r2SCAN with semicore states run on amorphous indium gallium zinc oxide with an atomic ratio of In:Ga:Zn = 2:1:3, O atom (bonded to 2 In and 1 Zn at 1.88 to 2.09 Å), defect-free, quenched sample 4 (remark: such values missed their lab check; a learned potential made the glass) finished: ¹⁷O C_Q = 5.37 MHz
ωB97M-V/SMD//B3LYP-D4 with no outer waters run on aqueous conversion of [Zn(C5H7O2)2(H2O)2] (octahedral, singlet, ligand bound by 4 carbonyl O) to [Zn(C5H7O2)2(H2O)] (trigonal bipyramidal, singlet, ligand bound by 4 carbonyl O), balanced by liquid water; ligand, in any protonation state: acetylacetonate (remark: not checked against measurements) finished: change in standard Gibbs free energy at 25 °C = -2.1 kJ/mol
G0W0@ωB97X-D3(BJ)//ωB97X-D3(BJ) run on gaseous MnCp(CO)(PF3), name: carbonyl(cyclopentadienyl)(trifluorophosphine)manganese (remark: not checked against measurements; a ground state's spin is unsure) finished: vertical ionization energy from occupied level 1 (counted from the HOMO, degenerate levels as one) = 7.0 eV, vertical ionization energy from occupied level 2 (counted from the HOMO, degenerate levels as one) = 7.5 eV, vertical ionization energy from occupied level 3 (counted from the HOMO, degenerate levels as one) = 7.6 eV, vertical ionization energy from occupied level 4 (counted from the HOMO, degenerate levels as one) = 8.1 eV, vertical ionization energy from occupied level 5 (counted from the HOMO, degenerate levels as one) = 8.4 eV, vertical ionization energy from occupied level 6 (counted from the HOMO, degenerate levels as one) = 9.1 eV
DFT-PBEsol run on monoclinic P21/c ZrO₂ with 6.25% cation-site Ca doping and 3.12% of O sites vacant for charge compensation, clamped to the polar phase's (001) plane at +2% biaxial strain, in its own lowest orientation, one quasi-random Zr30Ca2O62 cell (remark: not checked against measurements) finished: ⟨ε^S⟩, static relative permittivity = 20.0, static relative permittivity perpendicular to the film, strain fixed, long and twofold axes in-plane = 22.2, average high-frequency dielectric constant ε∞ = 5.14, smallest principal value of εr^S (static) = 17.1, intermediate principal low-frequency dielectric constant at constant strain, ionic plus electronic = 20.7, maximum principal value of the clamped static dielectric tensor (constant strain) = 22.2
DD-RSH-CAM run on tetragonal ordered AlSb₀.₅As₀.₅ [P-4m2], Arᵢ center, an ordered alloy (remark: the carriers may be the host's own; a charge may not be stable; a lower state may be missing; a further charge may be stable; this method missed its lab check) finished: max. stable charge state q = 2 e, lowest stable net charge = 0.00 e
PBEsol ΔSCF on r2SCAN+rVV10 geometries run on uncovered (100) face of copper, N atom (in C6H18N3Sn; bonded to 2 C and Sn; one of 2 alike) of reacted Sn(NMe2)4 (split into C6H18N3Sn (on Cu) and C2H6N (on Cu)), coverage 0.99 per nm² (remark: not checked against measurements; other products may be lower) finished: Fermi-referenced nitrogen 1s binding energy plus the adsorbate-free surface's work function, minus the 1s binding energy of nitrogen bonded to 2 C and Sn in gaseous Sn(NMe2)4 = -1.15 eV
hybrid DFT (HSE06) run on an As vacancy with added O near the interface of Al2O3 on As-terminated GaAs(001), 0.7 Å into the GaAs from interface 1, the upper As-terminated (001) face of GaAs against Al2O3 (remark: one site in one model) finished: net spin moment, q = +1 = 0.00 μ_B, distance from the O atom to its nearest bonded neighbor, Al, in the +1 charge state = 1.703 Å, IAO-based partial atomic charge on O at total charge +1 = -0.95 e
HSE06-D3(BJ)//r2SCAN+rVV10 run on amorphous-phase HfOF₂, reaction Hf* + 4 F* + 4 SiI4(g) → Hf vacancy + HfI4(g) + 4 SiFI3(g) at a top Hf atom (originally bonded to 6 F), 1.39 nm² cell (remark: r2SCAN+rVV10 missed its lab check on which materials etch; one site of one small amorphous model) finished: net reaction energy per atom removed = 1.87 eV